Computed values

KLaTi$_2$O$_6$ (Pmm2); DFT-r2SCAN (remark: doubtful); orientationally averaged effective hole mass (harmonic average) 1.225 m₀
ordered Ba$_{0.5}$Sr$_{0.5}$TiO$_3$ (Fm-3m); DFT-PBE (remark: doubtful); orientationally averaged effective hole mass (harmonic average) 1.183 m₀